Calculated properties

The (110) surface of CoNiSe4 (P2/m) (5.8 Å film) was studied in DFT-PBEsol, where its avg. NN distance r_NN equals 2.333 angstrom, its slab thickness between the outermost nuclei equals 4.051 angstrom and its shortest nearest-neighbor distance equals 2.291 angstrom. Within DFT-PBE, the gamma-LiBO2(110) surface (slab thickness = 7.4 Å) is found to have an avg. NN distance r_NN of 1.554 angstrom, a slab thickness between the outermost nuclei of 6.508 angstrom and a shortest nearest-neighbor distance of 1.324 angstrom. Within DFT (r2SCAN), the AuCuSnBi(11-20) surface (P3m1) (slab thickness = 6.5 Å) is found to have an avg. NN distance r_NN of 2.675 angstrom, a slab thickness between the outermost nuclei of 4.682 angstrom and a shortest nearest-neighbor distance of 2.607 angstrom. Within DFT-PBEsol, the (11-20) surface of FeMnSSe (R3m) (3.5 Å film) is found to have an avg. NN distance r_NN of 2.251 angstrom, a slab thickness between the outermost nuclei of 3.064 angstrom and a shortest nearest-neighbor distance of 2.171 angstrom.